- NiAs2 (space group Pnnm), on the lattice of CuAs2: DFT-LDA density of states within about 0.2 eV of the Fermi energy 0.467 states/eV per atom
- LiBe₂SnGe (space group P4/nmm, no. 129), on the lattice of LiBe2PbGe: DFT (PBEsol) (remark: doubtful) density of states within about 0.2 eV of the Fermi energy 0.172 states/eV per atom